Relaxed structures from a DFT study of I on C's site in B4C (Cm)

They can include metastable forms and reference structures, such as a clean host or a free molecule. Learned potentials proposed many of the starting structures, and made any amorphous part.

A periodic cell (B96C23I, charge +3), relaxed in r2SCAN with forces of up to 0.25 eV/Å left:
120
Lattice="-4.8622 0 8.8409 -8.7521 -5.594 -0.0004 8.7521 -5.594 0.0004" pbc="T T T"
B 0.002 -5.589 0.007
C 1.743 -5.587 0.012
B 0.858 -9.718 0.534
B -3.482 -6.984 0.467
B 0.879 -7.019 0.538
B 5.251 -6.925 0.51
B -3.48 -4.187 0.465
B 0.875 -4.157 0.538
B 5.25 -4.246 0.512
B 0.851 -1.461 0.532
B -1.997 -9.327 1.307
B -1.948 -7.55 1.296
B -1.949 -3.626 1.297
B -1.997 -1.849 1.303
B -0.598 -10.274 1.392
B 3.799 -7.42 1.419
B -6.422 -6.504 1.358
B -0.569 -6.499 1.442
B 2.373 -6.477 1.363
B -6.407 -4.678 1.383
B -0.57 -4.674 1.439
B 2.372 -4.7 1.361
B 3.795 -3.75 1.427
B -4.94 -3.614 1.447
B -0.6 -0.898 1.393
B -4.939 -7.552 1.456
B -3.407 -7.237 2.131
B -3.407 -3.933 2.13
B 0.853 -9.729 2.289
B 0.943 -7.007 2.287
B 5.331 -6.915 2.262
B 5.333 -4.258 2.264
B 0.941 -4.165 2.287
B 0.854 -1.441 2.288
B -5.631 -5.655 2.631
B -2.506 -8.474 2.784
B 1.824 -5.586 2.811
B -2.506 -2.698 2.783
B -4.352 -8.476 2.905
B -8.902 -5.589 2.879
B 0.04 -5.587 2.93
B -4.353 -2.699 2.898
B -7.251 -5.575 2.998
C 1.071 -8.378 3.113
C 5.448 -5.587 3.114
C 1.072 -2.793 3.112
I -3.46 -5.585 3.251
B -0.257 -8.371 3.621
B 4.105 -5.588 3.598
B -0.256 -2.8 3.62
C -1.609 -8.393 4.101
C -6.14 -5.599 4.064
C 2.77 -5.587 4.096
C -1.607 -2.776 4.101
B -6.786 -8.387 4.422
C -5.052 -8.382 4.391
C -9.505 -5.588 4.402
B 6.294 -5.587 4.45
B -6.783 -2.793 4.419
C -5.051 -2.792 4.385
C -0.587 -5.588 4.47
B -2.174 -5.581 4.758
B 2.837 -6.951 4.947
B -5.928 -6.937 4.918
B -5.916 -4.249 4.908
B 2.839 -4.228 4.949
B -1.565 -9.754 4.966
B -1.493 -7.092 5.034
B -1.499 -4.075 5.037
B -1.562 -1.418 4.965
B -4.406 -9.272 5.771
B -7.363 -7.475 5.85
B -4.406 -7.46 5.762
B -8.792 -6.491 5.766
B 0.014 -6.505 5.811
B -8.792 -4.688 5.762
B 0.014 -4.675 5.809
B -7.36 -3.705 5.846
B -4.405 -3.72 5.762
B -4.406 -1.907 5.765
B -3.002 -10.269 5.878
B 1.415 -7.484 5.862
B 1.414 -3.694 5.866
B -3.003 -0.905 5.88
B -2.953 -6.504 5.973
B -2.953 -4.665 5.972
B -5.829 -9.802 6.69
B -1.473 -9.762 6.705
B -10.225 -7.006 6.704
B -5.852 -6.951 6.686
B -5.852 -4.228 6.679
B -5.83 -1.376 6.688
B -1.436 -7.021 6.758
B -1.435 -4.154 6.761
B -4.974 -8.371 7.213
B -9.345 -5.586 7.212
B -0.56 -5.587 7.245
B -4.976 -2.807 7.208
B -6.764 -8.39 7.312
B -11.138 -5.588 7.339
B -6.763 -2.789 7.308
B -2.356 -5.589 7.41
C -1.351 -8.397 7.532
C -5.714 -5.588 7.52
C 3.069 -5.593 7.503
C -1.35 -2.776 7.535
B -2.702 -8.38 7.98
B -7.06 -5.586 7.976
B 1.724 -5.587 7.979
B -2.704 -2.799 7.978
C -4.03 -8.375 8.516
C -8.399 -5.585 8.517
C 0.388 -5.584 8.505
C -4.033 -2.801 8.511
C -7.5 -8.405 8.786
B -0.501 -8.36 8.83
B -13.579 -5.59 8.816
C -11.855 -5.587 8.84
C -7.499 -2.765 8.783
B -0.501 -2.815 8.83

A periodic cell (B96C23I, charge +1), relaxed in r2SCAN with forces of up to 0.22 eV/Å left:
120
Lattice="-4.8622 0 8.8409 -8.7521 -5.594 -0.0004 8.7521 -5.594 0.0004" pbc="T T T"
B -8.731 -5.593 0.002
B 0.017 -5.589 0.012
B -3.469 -6.987 0.46
B 0.891 -7.028 0.537
B 5.293 -6.92 0.508
B 5.296 -4.255 0.51
B -3.459 -4.187 0.458
B 0.889 -4.148 0.538
B 0.895 -9.755 0.559
B 0.9 -1.423 0.559
B -6.273 -6.519 1.207
B -6.236 -4.661 1.175
B -1.957 -9.314 1.327
B -4.926 -7.571 1.343
B -1.953 -7.52 1.322
B 2.398 -6.48 1.343
B 2.398 -4.701 1.342
B -1.951 -3.658 1.325
B -4.913 -3.603 1.33
B -1.963 -1.864 1.319
B -0.556 -10.297 1.403
B 3.833 -7.421 1.388
B -0.549 -4.678 1.45
B 3.832 -3.757 1.395
B -0.572 -0.878 1.411
B -0.55 -6.496 1.451
B -3.447 -7.197 2.138
B -3.441 -3.981 2.14
B 0.974 -7.022 2.282
B -7.717 -6.942 2.307
B 5.343 -6.926 2.259
B 5.346 -4.252 2.26
B -7.684 -4.236 2.303
B 0.974 -4.154 2.284
B -6.305 -5.531 2.594
B -2.515 -8.448 2.781
B 1.848 -5.588 2.799
B -2.516 -2.729 2.782
B -4.359 -8.469 2.872
B 0.069 -5.589 2.926
B -4.36 -2.709 2.869
B -9.009 -5.629 2.959
C 1.111 -8.414 3.095
C 5.435 -5.59 3.104
C 1.106 -2.765 3.097
I -3.722 -5.589 3.334
B -7.55 -5.579 3.459
B -0.235 -8.416 3.578
B 4.097 -5.587 3.584
B -0.24 -2.76 3.579
C -1.584 -8.399 4.089
C 2.773 -5.586 4.103
C -1.589 -2.777 4.091
C -6.225 -5.582 4.183
B -6.79 -8.387 4.435
C -5.06 -8.38 4.384
C -9.634 -5.602 4.421
B -6.792 -2.786 4.436
C -5.062 -2.793 4.384
C -0.585 -5.586 4.45
B 6.219 -5.593 4.481
B -2.192 -5.586 4.644
B -5.929 -6.934 4.944
B -1.596 -9.76 4.967
B -1.478 -7.075 5.003
B 2.834 -6.952 4.953
B -5.93 -4.237 4.951
B 2.838 -4.221 4.953
B -1.485 -4.1 5.005
B -1.601 -1.426 4.976
B -4.414 -9.266 5.775
B -4.398 -7.463 5.767
B -8.828 -6.491 5.788
B 0.015 -6.497 5.805
B -8.826 -4.694 5.784
B 0.015 -4.68 5.803
B -4.4 -3.714 5.77
B -4.416 -1.911 5.773
B -3.034 -10.266 5.886
B -7.373 -7.483 5.866
B 1.413 -7.474 5.874
B -2.933 -6.501 5.938
B -2.935 -4.673 5.938
B -7.373 -3.691 5.87
B 1.415 -3.698 5.876
B -3.037 -0.911 5.892
B -5.822 -9.803 6.695
B -1.492 -9.759 6.705
B -5.845 -6.958 6.697
B -1.433 -7.016 6.734
B -5.846 -4.215 6.7
B -1.434 -4.161 6.737
B -5.824 -1.37 6.696
B -1.494 -1.418 6.71
B -4.96 -8.376 7.22
B -9.376 -5.588 7.218
B -0.553 -5.587 7.237
B -4.964 -2.797 7.221
B -6.747 -8.396 7.322
B -11.177 -5.587 7.317
B -6.747 -2.778 7.323
B -2.348 -5.589 7.382
C -1.337 -8.382 7.522
C -5.706 -5.588 7.531
C 3.083 -5.588 7.504
C -1.343 -2.795 7.529
B -2.675 -8.393 8.023
B -7.059 -5.589 7.96
B 1.749 -5.588 7.991
B -2.683 -2.787 8.022
C -4.018 -8.391 8.524
C -8.397 -5.587 8.491
C 0.41 -5.586 8.491
C -4.024 -2.785 8.526
C -7.465 -8.413 8.793
B -0.432 -8.337 8.794
C -11.819 -5.581 8.793
C -3.11 -5.587 8.838
C -7.463 -2.757 8.79
B -0.441 -2.84 8.802

A periodic cell (B96C23I, charge -1), relaxed in r2SCAN with forces of up to 0.26 eV/Å left:
120
Lattice="-4.8622 0 8.8409 -8.7521 -5.594 -0.0004 8.7521 -5.594 0.0004" pbc="T T T"
B 0.921 -9.761 0.518
B -3.506 -6.954 0.452
B 0.895 -7.035 0.503
B 5.301 -6.924 0.493
B -3.437 -4.201 0.453
B 0.907 -4.191 0.471
B 5.305 -4.243 0.49
B 0.901 -1.446 0.484
B -1.953 -9.318 1.334
B -1.959 -7.514 1.309
B -6.337 -6.504 1.329
B 2.405 -6.503 1.317
B 2.404 -4.736 1.285
B -1.918 -3.653 1.306
B -1.944 -1.859 1.3
B -0.538 -10.29 1.386
B -4.956 -7.564 1.364
B 3.848 -7.429 1.385
B -0.551 -6.503 1.418
B -6.317 -4.693 1.354
B -0.539 -4.687 1.405
B 3.83 -3.76 1.363
B -4.916 -3.618 1.376
B -0.541 -0.9 1.38
B -3.457 -7.189 2.125
B -3.39 -3.954 2.14
B 5.373 -6.929 2.246
B 5.347 -4.25 2.237
B 0.978 -4.202 2.19
B 0.969 -1.466 2.206
B 0.97 -7.025 2.253
B -7.782 -4.193 2.261
B -2.519 -8.434 2.766
B -6.926 -5.632 2.781
B 1.85 -5.602 2.752
B -2.392 -2.704 2.786
B -4.341 -8.488 2.853
B -8.765 -5.585 2.85
B 0.068 -5.575 2.873
C 1.194 -2.899 2.92
B -4.322 -2.702 2.865
C 1.084 -8.404 3.086
C 5.432 -5.582 3.078
I -3.803 -5.569 3.311
B -0.255 -8.386 3.561
B 4.098 -5.565 3.578
B 0.151 -2.341 3.824
C -1.599 -8.343 4.071
C 2.762 -5.583 4.077
C -1.4 -2.671 4.07
C -6.412 -5.735 4.251
C -9.555 -5.483 4.342
B 2.001 -2.831 4.254
B -2.48 -11.138 4.415
C -5.011 -8.433 4.351
C -0.59 -5.54 4.4
B -6.79 -2.815 4.412
C -5.066 -2.809 4.353
B -2.219 -5.528 4.609
B -7.527 -6.909 4.783
B -1.583 -9.708 4.927
B -5.845 -6.999 4.95
B 2.84 -6.963 4.918
B 2.82 -4.205 4.932
B -1.437 -4.019 4.945
B -1.586 -1.359 4.928
B -1.469 -7.013 4.963
B -6.058 -4.345 4.967
B -4.384 -9.286 5.736
B -4.445 -3.739 5.721
B -4.409 -1.92 5.726
B -3.021 -10.256 5.84
B -4.318 -7.506 5.751
B 1.419 -7.463 5.844
B 0.026 -6.457 5.765
B -8.815 -6.364 5.768
B -8.845 -4.613 5.778
B 0.024 -4.638 5.784
B -3.001 -0.896 5.835
B -2.905 -6.481 5.902
B -2.935 -4.633 5.895
B -7.396 -3.664 5.871
B 1.426 -3.642 5.891
B -7.339 -7.215 6.451
B -5.808 -9.814 6.668
B -1.523 -9.719 6.691
B -10.215 -6.962 6.673
B -5.632 -6.955 6.711
B -1.407 -6.982 6.699
B -5.869 -4.254 6.7
B -1.429 -4.127 6.7
B -5.82 -1.385 6.666
B -4.884 -8.412 7.201
B -0.55 -5.559 7.21
B -4.965 -2.822 7.172
B -11.17 -5.554 7.31
B -2.345 -5.575 7.343
B -9.41 -5.514 7.251
B -6.747 -2.787 7.307
B -6.656 -8.438 7.375
C -1.315 -8.338 7.503
C -5.737 -5.611 7.523
C 3.098 -5.605 7.474
C -1.313 -2.753 7.497
B -7.233 -5.98 7.646
B 1.753 -5.577 7.925
B -2.649 -8.393 7.983
B -2.663 -2.779 7.96
C -3.972 -8.407 8.509
C -8.412 -5.558 8.498
C 0.424 -5.58 8.464
C -4.004 -2.812 8.456
C -7.423 -8.426 8.823
B -0.437 -8.349 8.804
B -13.567 -5.596 8.805
C -11.852 -5.584 8.801
B -4.894 -5.595 8.82
C -3.111 -5.615 8.79
C -7.458 -2.768 8.78
B -0.441 -2.815 8.796

A periodic cell (B96C23I, atomic moments summing to 0.7 μB), relaxed in r2SCAN with forces of up to 0.27 eV/Å left:
120
Lattice="-4.8622 0 8.8409 -8.7521 -5.594 -0.0004 8.7521 -5.594 0.0004" pbc="T T T"
B -3.494 -6.97 0.449
B -3.424 -4.211 0.437
B 0.92 -9.76 0.517
B 0.903 -7.037 0.513
B 5.3 -6.929 0.493
B 5.295 -4.25 0.497
B 0.913 -4.183 0.481
B 0.901 -1.448 0.483
B -1.958 -9.319 1.334
B -1.957 -7.516 1.314
B -6.336 -6.504 1.329
B 2.411 -6.506 1.322
B -6.317 -4.691 1.348
B 2.407 -4.736 1.294
B -1.913 -3.658 1.303
B -1.943 -1.863 1.297
B -0.541 -10.289 1.383
B -4.957 -7.56 1.364
B 3.85 -7.438 1.383
B -0.547 -6.504 1.421
B -0.534 -4.688 1.409
B 3.825 -3.759 1.372
B -4.911 -3.63 1.365
B -0.542 -0.902 1.376
B -3.455 -7.187 2.125
B -3.387 -3.964 2.131
B 5.373 -6.934 2.244
B 0.98 -4.206 2.199
B 5.34 -4.249 2.243
B 0.969 -1.463 2.203
B 0.971 -7.026 2.26
B -7.783 -4.189 2.258
B -2.523 -8.433 2.769
B -8.768 -5.582 2.845
B -6.924 -5.624 2.771
B 1.853 -5.603 2.758
B -2.396 -2.71 2.781
B -4.35 -8.476 2.858
B 0.068 -5.578 2.879
C 1.194 -2.901 2.926
B -4.32 -2.711 2.86
C 1.082 -8.406 3.088
C 5.433 -5.585 3.078
I -3.8 -5.566 3.305
B -0.258 -8.381 3.562
B 4.096 -5.578 3.569
B 0.137 -2.318 3.792
C -1.603 -8.342 4.072
C 2.765 -5.576 4.084
C -1.403 -2.673 4.061
C -6.42 -5.719 4.251
C -9.553 -5.48 4.344
B 1.974 -2.827 4.264
B -2.482 -11.139 4.414
C -5.024 -8.407 4.374
C -0.592 -5.541 4.403
B -6.793 -2.811 4.411
C -5.066 -2.812 4.35
B -2.221 -5.527 4.611
B -7.554 -6.833 4.729
B -1.589 -9.702 4.931
B 2.838 -6.96 4.921
B 2.819 -4.203 4.94
B -1.432 -4.021 4.94
B -1.606 -1.372 4.926
B -5.859 -6.984 4.96
B -1.476 -7.015 4.967
B -6.047 -4.329 4.961
B -8.858 -6.36 5.735
B -4.437 -3.732 5.718
B -4.412 -1.916 5.726
B -3.021 -10.254 5.848
B -4.397 -9.281 5.757
B -4.332 -7.495 5.752
B 1.416 -7.462 5.845
B 0.022 -6.461 5.768
B -8.844 -4.605 5.774
B 0.018 -4.644 5.788
B -3.01 -0.891 5.838
B -2.912 -6.474 5.907
B -2.935 -4.631 5.895
B -7.392 -3.664 5.872
B 1.42 -3.653 5.906
B -7.315 -7.33 6.322
B -5.81 -9.818 6.68
B -1.515 -9.721 6.69
B -10.221 -6.975 6.669
B -1.413 -6.986 6.702
B -5.681 -6.948 6.742
B -5.858 -4.238 6.693
B -1.431 -4.131 6.7
B -5.822 -1.382 6.667
B -4.893 -8.404 7.218
B -0.553 -5.563 7.212
B -9.389 -5.534 7.226
B -4.961 -2.816 7.175
B -11.162 -5.564 7.313
B -2.344 -5.575 7.348
B -6.745 -2.783 7.308
B -6.669 -8.451 7.398
C -1.315 -8.345 7.503
C -5.685 -5.59 7.529
C 3.093 -5.605 7.478
C -1.315 -2.758 7.495
B -7.127 -5.909 7.681
B 1.75 -5.593 7.943
B -2.644 -8.387 8
B -2.664 -2.787 7.962
C -3.973 -8.402 8.51
C -8.374 -5.587 8.463
C 0.418 -5.583 8.469
C -4.003 -2.813 8.46
C -7.443 -8.427 8.826
B -0.433 -8.356 8.798
B -13.565 -5.595 8.805
C -11.848 -5.586 8.801
B -4.857 -5.594 8.833
C -3.1 -5.612 8.8
C -7.454 -2.771 8.776
B -0.451 -2.821 8.799

A periodic cell (B96C23I, charge +2, atomic moments summing to 0.7 μB), relaxed in r2SCAN with forces of up to 0.25 eV/Å left:
120
Lattice="-4.8622 0 8.8409 -8.7521 -5.594 -0.0004 8.7521 -5.594 0.0004" pbc="T T T"
B 0.014 -5.589 0.01
B 0.895 -9.743 0.545
B -3.472 -6.989 0.458
B 0.889 -7.025 0.537
B 5.292 -6.92 0.506
B 5.294 -4.257 0.506
B -3.468 -4.187 0.46
B 0.885 -4.152 0.538
B 0.899 -1.433 0.544
B -6.289 -6.525 1.227
B -6.279 -4.656 1.218
B -1.964 -9.312 1.322
B -1.953 -7.523 1.316
B 2.394 -6.479 1.346
B 2.394 -4.701 1.344
B -1.953 -3.657 1.321
B -1.965 -1.868 1.318
B -0.557 -10.283 1.388
B -4.929 -7.574 1.352
B 3.83 -7.416 1.392
B -0.554 -6.497 1.448
B -0.555 -4.679 1.447
B 3.829 -3.76 1.395
B -4.925 -3.601 1.354
B -0.559 -0.894 1.392
B -3.443 -7.203 2.132
B -3.44 -3.976 2.138
B -7.738 -6.963 2.31
B 0.969 -7.019 2.282
B 5.346 -6.924 2.257
B 5.346 -4.253 2.257
B -7.732 -4.213 2.311
B 0.968 -4.157 2.283
B -6.348 -5.575 2.615
B -2.516 -8.449 2.78
B 1.845 -5.587 2.802
B -2.516 -2.727 2.782
B -4.359 -8.472 2.871
B -9 -5.597 2.884
B 0.061 -5.589 2.926
B -4.359 -2.706 2.871
C 1.101 -8.408 3.102
C 5.451 -5.589 3.102
C 1.1 -2.768 3.103
I -3.704 -5.592 3.317
B -0.243 -8.377 3.587
B -7.597 -5.582 3.589
B 4.108 -5.587 3.579
B -0.244 -2.796 3.588
C -1.591 -8.39 4.089
C 2.781 -5.586 4.096
C -1.591 -2.781 4.09
C -6.239 -5.588 4.198
B -6.788 -8.394 4.436
C -5.056 -8.382 4.382
C -9.566 -5.59 4.419
C -0.596 -5.586 4.45
B -6.788 -2.781 4.436
C -5.057 -2.791 4.381
B 6.253 -5.589 4.459
B -2.203 -5.585 4.66
B -5.928 -6.949 4.95
B 2.84 -6.948 4.949
B 2.843 -4.227 4.949
B -1.575 -9.748 4.964
B -1.486 -7.073 5.008
B -5.927 -4.227 4.951
B -1.49 -4.099 5.01
B -1.574 -1.428 4.966
B -4.405 -9.268 5.766
B -4.397 -7.464 5.767
B -8.81 -6.501 5.795
B 0.011 -6.496 5.803
B -8.81 -4.679 5.791
B 0.012 -4.682 5.801
B -4.399 -3.714 5.77
B -4.407 -1.909 5.765
B -3.014 -10.265 5.874
B -7.365 -7.494 5.872
B 1.415 -7.468 5.872
B -2.939 -6.501 5.945
B -2.941 -4.671 5.943
B -7.366 -3.681 5.873
B 1.416 -3.706 5.873
B -3.015 -0.909 5.876
B -5.817 -9.806 6.691
B -1.485 -9.756 6.705
B -5.844 -6.96 6.7
B -1.434 -7.015 6.737
B -5.845 -4.215 6.701
B -1.435 -4.16 6.739
B -5.82 -1.369 6.693
B -1.485 -1.418 6.706
B -4.959 -8.377 7.217
B -9.362 -5.587 7.218
B -0.557 -5.587 7.238
B -4.961 -2.796 7.218
B -6.746 -8.4 7.323
B -11.16 -5.587 7.315
B -6.746 -2.777 7.324
B -2.35 -5.588 7.388
C -1.337 -8.384 7.522
C -5.709 -5.588 7.528
C 3.088 -5.588 7.502
C -1.339 -2.791 7.524
B -2.677 -8.38 8.01
B -7.058 -5.589 7.974
B 1.744 -5.588 7.966
B -2.679 -2.799 8.01
C -4.016 -8.386 8.521
C -8.398 -5.587 8.499
C 0.412 -5.587 8.486
C -4.019 -2.79 8.521
C -7.467 -8.415 8.79
B -0.445 -8.339 8.802
B -13.578 -5.589 8.824
C -11.833 -5.586 8.795
C -3.113 -5.587 8.84
C -7.468 -2.76 8.791
B -0.446 -2.84 8.802

A periodic cell (B96C23I, charge +5), relaxed in r2SCAN with forces of up to 0.35 eV/Å left:
120
Lattice="-4.8622 0 8.8409 -8.7521 -5.594 -0.0004 8.7521 -5.594 0.0004" pbc="T T T"
B -0.024 -5.608 0.005
B 0.851 -9.786 0.494
B 0.834 -7.067 0.491
B -3.518 -7.02 0.481
B 5.282 -6.942 0.513
B 5.268 -4.282 0.516
B -3.512 -4.241 0.482
B 0.869 -4.182 0.541
B 0.889 -1.465 0.537
B -1.987 -9.342 1.333
B -1.995 -7.55 1.325
B 2.322 -6.486 1.348
B -6.4 -4.718 1.336
B -0.569 -10.301 1.436
B -4.972 -7.599 1.393
B 3.834 -7.444 1.439
B -6.344 -6.552 1.357
B -0.603 -6.539 1.443
B 2.379 -4.719 1.365
B 3.815 -3.792 1.419
B -2.004 -3.708 1.359
B -4.974 -3.633 1.395
B -1.983 -1.891 1.355
B -0.588 -4.716 1.46
B -0.549 -0.923 1.454
B 2.352 -8.255 1.875
B -3.479 -7.247 2.161
B -3.503 -4.002 2.196
B 0.886 -6.973 2.3
B 5.343 -6.936 2.306
B -7.834 -4.254 2.282
B 5.343 -4.285 2.271
B 0.944 -4.181 2.296
B 0.975 -1.458 2.289
B -2.504 -8.481 2.795
B -6.875 -5.628 2.808
B 1.813 -5.592 2.84
B -2.51 -2.761 2.816
B -4.363 -8.519 2.905
C 1.32 -8.411 3.047
B -8.712 -5.651 2.952
B 0.005 -5.575 2.951
B -4.316 -2.709 2.99
C 5.47 -5.609 3.127
C 1.084 -2.818 3.116
I -3.849 -5.647 3.346
B -0.136 -8.426 3.351
B 4.135 -5.579 3.641
B -0.248 -2.807 3.636
C -1.451 -8.418 4.024
C -5.997 -5.614 4.14
C 2.778 -5.624 4.096
C -1.605 -2.816 4.112
C -5.066 -8.431 4.393
B -11.15 -5.609 4.433
C -9.424 -5.626 4.417
C -0.659 -5.607 4.442
B 1.964 -2.83 4.428
B -6.743 -2.813 4.492
C -5.03 -2.8 4.452
B -2.297 -5.622 4.673
B -1.492 -9.772 4.928
B -1.475 -7.104 4.964
B -5.902 -6.988 4.957
B 2.845 -6.956 4.986
B -5.875 -4.257 4.98
B 2.831 -4.262 4.959
B -1.536 -4.138 5.014
B -1.54 -1.451 4.97
B -2.967 -10.278 5.846
B -4.404 -9.32 5.765
B -4.406 -7.521 5.783
B -8.779 -6.527 5.786
B -0.007 -6.518 5.79
B -8.767 -4.726 5.773
B -0.017 -4.708 5.797
B -4.391 -3.724 5.823
B -4.391 -1.908 5.801
B -7.357 -7.499 5.855
B 1.398 -7.502 5.869
B -2.96 -6.565 5.94
B -7.352 -3.744 5.862
B 1.397 -3.727 5.866
B -2.977 -0.914 5.874
B -2.97 -4.704 5.963
B -1.439 -7.051 6.718
B -5.845 -6.993 6.707
B -10.201 -4.189 6.687
B -5.839 -4.244 6.725
B -1.454 -4.191 6.746
B 2.912 -4.248 6.7
B -5.84 -1.394 6.723
B -1.465 -1.444 6.709
B -4.985 -8.421 7.212
B -9.345 -5.616 7.219
B -0.583 -5.62 7.238
B -4.968 -2.814 7.247
B -6.768 -8.419 7.324
B -11.131 -5.605 7.326
B -6.764 -2.821 7.337
B -2.369 -5.633 7.381
C -1.328 -8.412 7.519
C -5.735 -5.621 7.531
C 3.058 -5.613 7.529
C -1.35 -2.82 7.526
B -2.706 -8.443 7.874
B -7.087 -5.633 7.987
B 1.71 -5.604 7.974
B -2.693 -2.815 7.996
C -4.019 -8.426 8.491
C -8.421 -5.618 8.534
C 0.376 -5.624 8.499
C -4.024 -2.823 8.536
C -7.5 -8.432 8.797
B -0.464 -8.379 8.795
C -11.858 -5.606 8.817
C -3.143 -5.634 8.83
B -0.486 -2.866 8.819
C -7.508 -2.805 8.816
B -4.847 -0.04 8.839

A periodic cell (B96C23I, charge +4, atomic moments summing to 0.6 μB), relaxed in r2SCAN with forces of up to 0.55 eV/Å left:
120
Lattice="-4.8622 0 8.8409 -8.7521 -5.594 -0.0004 8.7521 -5.594 0.0004" pbc="T T T"
B -0.021 -5.609 0.003
B 0.847 -9.786 0.5
B 0.835 -7.063 0.49
B -3.509 -7.018 0.486
B 5.29 -6.941 0.512
B 5.268 -4.279 0.516
B -3.502 -4.246 0.487
B 0.874 -4.183 0.539
B 0.891 -1.464 0.538
B -1.989 -9.342 1.325
B -1.99 -7.556 1.317
B 2.324 -6.487 1.349
B -0.586 -10.307 1.421
B -4.961 -7.589 1.405
B 3.846 -7.441 1.431
B -6.343 -6.539 1.378
B -0.6 -6.538 1.438
B -6.41 -4.728 1.354
B 2.385 -4.719 1.364
B 3.82 -3.786 1.42
B -2.002 -3.707 1.356
B -4.964 -3.644 1.404
B -1.984 -1.894 1.352
B -0.56 -0.926 1.444
B -0.584 -4.715 1.459
B 2.404 -8.243 1.925
B -3.453 -7.224 2.163
B -3.484 -4.029 2.2
B 0.89 -6.973 2.294
B 5.347 -6.939 2.305
B -7.858 -4.261 2.276
B 5.344 -4.278 2.272
B 0.947 -4.18 2.295
B 0.959 -1.454 2.285
B -2.496 -8.476 2.788
B -6.93 -5.628 2.844
B 1.817 -5.59 2.837
B -2.511 -2.767 2.812
B -4.356 -8.504 2.899
B -8.739 -5.651 2.933
C 1.328 -8.409 3.042
B 0.016 -5.577 2.951
B -4.321 -2.726 2.982
C 5.469 -5.609 3.123
C 1.082 -2.819 3.117
B -0.121 -8.453 3.346
I -3.813 -5.647 3.342
B 4.136 -5.576 3.64
B -0.248 -2.803 3.634
C -1.438 -8.422 4.019
C 2.78 -5.624 4.094
C -1.603 -2.815 4.11
C -6.174 -5.609 4.19
C -5.066 -8.413 4.389
B -11.156 -5.609 4.435
C -9.433 -5.627 4.414
C -0.635 -5.609 4.449
B 1.964 -2.826 4.435
B -6.745 -2.814 4.503
C -5.032 -2.817 4.45
B -2.258 -5.623 4.643
B -1.494 -9.774 4.928
B -1.456 -7.105 4.963
B -5.953 -6.957 4.957
B 2.847 -6.961 4.983
B -5.929 -4.288 4.98
B 2.836 -4.255 4.955
B -1.519 -4.138 5.015
B -1.543 -1.45 4.97
B -2.972 -10.276 5.845
B -4.403 -9.307 5.759
B -4.413 -7.502 5.764
B -8.782 -6.531 5.788
B 0.005 -6.518 5.795
B -8.77 -4.724 5.776
B -0.005 -4.709 5.802
B -4.4 -3.744 5.804
B -4.392 -1.919 5.795
B -7.366 -7.519 5.871
B 1.405 -7.494 5.879
B -2.945 -6.558 5.929
B -7.364 -3.723 5.879
B 1.404 -3.734 5.873
B -2.983 -0.916 5.873
B -2.955 -4.712 5.951
B -1.433 -7.052 6.717
B -5.852 -6.995 6.704
B -10.208 -4.191 6.688
B -5.848 -4.242 6.722
B -1.447 -4.191 6.744
B 2.921 -4.246 6.696
B -5.83 -1.395 6.718
B -1.472 -1.443 6.709
B -4.981 -8.412 7.206
B -9.35 -5.616 7.219
B -0.572 -5.62 7.237
B -4.965 -2.823 7.239
B -6.766 -8.43 7.326
B -11.139 -5.604 7.328
B -6.764 -2.811 7.338
B -2.359 -5.633 7.375
C -1.331 -8.413 7.523
C -5.735 -5.621 7.534
C 3.066 -5.614 7.518
C -1.35 -2.819 7.528
B -2.709 -8.441 7.884
B -7.087 -5.633 7.98
B 1.718 -5.598 7.968
B -2.693 -2.814 7.996
C -4.02 -8.423 8.494
C -8.42 -5.618 8.529
C 0.385 -5.621 8.502
C -4.024 -2.825 8.534
C -7.496 -8.437 8.797
B -0.46 -8.387 8.797
C -11.867 -5.604 8.82
C -3.137 -5.635 8.826
B -0.485 -2.859 8.824
C -7.505 -2.801 8.816
B -4.847 -0.039 8.834
